According to DFT (PBEsol), Na2B2F7(BF4) (space group P1) has a net magnetic moment of 0.00 μB/atom.

At the DFT (PBE) level, rhombohedral Ni3C shows a net magnetic moment of 0.00 μB/atom.